Calculated properties

When ScPd6Sb [#123] is calculated with DFT-r2SCAN, the Tc (μ* = 0.10) is 0.16 K and the Tc (μ* = 0.16) is 0.00 K.
We ran DFT-r2SCAN on inverse perovskite La3InN and found that its Tc (μ* = 0.10) is 0.14 K and its Tc (μ* = 0.16) is 0.00 K.